Computed values

At the vdW-DF-cx level, the (11-20) surface plane of delafossite InAgO2 (space group R-3m) (4.9 Å film) (remark: doubtful: it includes the strain energy of another functional's geometry) shows a surface energy of 1.20 J/m2. At the DFT-PBE level, the (11-20) surface plane of Zn2Hg2BeTe5 (space group R3m) (6.6 Å film) shows a surface energy of 0.15 J/m2. According to PW91, Al_C in CSi7 (space group R3m) (1 in 4) (remark: doubtful: it includes the strain energy of another functional's geometry) has a substitution energy of -1.20 eV. According to DFT-PBE, NiPtGe2 (space group P21/m) has a density of states within about 0.2 eV of the Fermi level of 0.368 states/eV per atom. According to MACE-MPA-0 (machine-learned potential), Si_B in w-BN (1 in 18) has a substitution energy of 3.82 eV. According to DFT-PBE, ordered HgSe0.125S0.375Te0.5 (space group P3m1) (remark: doubtful: it includes the strain energy of another functional's geometry) has an energy of mixing from Hg2SeTe and Hg2STe in the P3m1 structure of -0.227 meV/atom. At the DFT-PBEsol level, the (010) surface plane of SnCaSr (space group Pnma) (7.7 Å film) shows a work function of 3.38 eV. At the DFT-PBE level, the (110) surface plane of Ti2ZrN2O (space group I4mm) (6.6 Å film) (remark: doubtful: it includes the strain energy of another functional's geometry) shows a surface energy of 1.06 J/m2. According to DFT-PBEsol, Ta2WVO8 (space group P2/m) has a net magnetic moment of 0.15 μB/atom. At the PBE+U level, the (001) surface plane of ordered Zr0.5Ti0.5O2 (space group P2/c) (5.1 Å film) shows an electron affinity of 2.82 eV. According to DFT-PBEsol, ordered Ta0.25Nb0.75O2 (space group Pmmm) has a formation energy of -2.63 eV/atom. At the PBE+D3(BJ) level, the (11-20) surface plane of CuPt-ordered In0.5Al0.5P (space group R3m) (8.0 Å film) shows an electron affinity of 4.09 eV. At the PET-OMat-S (machine-learned potential) level, the (100) surface of GeSiO4 (space group P-421m) (8.7 Å film) shows a surface energy of 0.86 J/m2. At the PBEsol+D3(BJ) level, the (110) surface plane of LiI (space group Fm-3m) (4.3 Å film) shows a surface energy of 0.37 J/m2. At the PET-OMat-S (machine-learned potential) level, the (001) surface plane of scheelite-type ZrGeO4 (5.3 Å film) shows a surface energy of 0.82 J/m2. According to DFT-PBE, Co4Fe (space group I4/mmm) has a density of states within about 0.2 eV of the Fermi level of 0.953 states/eV per atom, a spin polarisation near the Fermi level of -65.59 %, a shear modulus (Hill average) of 85.18 GPa, a Young's modulus (Hill average) of 223.9 GPa, an elastic constant C11 of 369.4 GPa and an elastic constant C12 of 67.18 GPa.